Q: What does DFT (PBEsol) give for V<sub>2</sub>SnGeH<sub>2</sub> in Pmm2, no. 25?
A: The lattice constant a is 3.236 angstrom, the b lattice parameter is 3.744 angstrom, the c is 5.624 angstrom, the volumetric mass density is 7.195 g/cm³ and the average nearest-neighbor distance is 2.094 angstrom.

Q: What does DFT (PBEsol) give for NbNF in Cmmm, no. 65?
A: The lattice constant a is 6.714 angstrom, the b lattice parameter is 7.551 angstrom, the c is 2.971 angstrom, the volumetric mass density is 5.552 g/cm³ and the average nearest-neighbor distance is 2.040 angstrom.